NMe3 adsorbed on bare Ir(111), coverage 0.98 per nm², intact / rev-vdW-DF2 / shortest bond from adsorbate N to surface Ir: 2.28 Å